BEEF-vdW predicts that arsenic substituting for nitrogen (As$_{\mathrm{N}}$) (next to 2 Mg and 4 Zr) in MgZr$_{3}$N$_{4}$ (I4/mmm) (1 in 20) (remark: doubtful: it includes the strain energy of another functional's geometry) has a ΔE$_{sub}$ of 4.23 eV.

r2SCAN+D3(BJ) gives Cl substituting for Ru in RuAl2 (Fddd) (1 in 8) (remark: doubtful: the moment doesn't fit the electron count, so bands are partly filled on this k-mesh) a net magnetic moment of the simulation cell (spin only) of 0.704 μB and a maximum site-projected spin moment of 0.089 μB.

PBEsol predicts that Al$_{2}$B$_{3}$P$_{4}$As (Cm) (remark: doubtful: it relaxed to a cell whose proportions differ from the given one's by over 8%) has a mean atomic volume of 15.1 A^3/atom.

HSE06 gives Cd$_{3}$HgTe$_{4}$ (Pmm2) a computed largest E$_{g}$ near the Fermi energy of 1.112 eV and a computed energy gap between occupied and unoccupied states of 1.112 eV. In experiments on Cd0.75Hg0.25Te (alloy, F-43m), the optical gap is 1.03 eV (film, electrodeposited, annealed at 300 C, optical absorption).